Q: What does TM give for orthorhombic SrAg₂GeS₄ (#31)?
A: The hole effective mass (harmonic mean over directions) is 1.022 m_e.

Task: estimate the r2SCAN result for monoclinic Li₂Ta₅NbO₁₆ (#7) (remark: doubtful).
Answer: hole effective mass (harmonic mean over directions) 2.267 m_e